[DD-PBE0 on HSE06 geometries] c-indium oxide, vacant O site (Va_O), charge +1, spin 1/2, about C1 symmetry, nucleus: In with 6 O at 2.17 to 2.28 Å, 3.36 Å from the atom with the most spin (remark: probably depends on the cell's size; the isotropic part lacks core polarization): Fermi contact hyperfine parameter a of ¹¹⁵In = 169 MHz, axial component of the ¹¹⁵In hyperfine tensor, (A∥ − a_iso)/2 = 0.63 MHz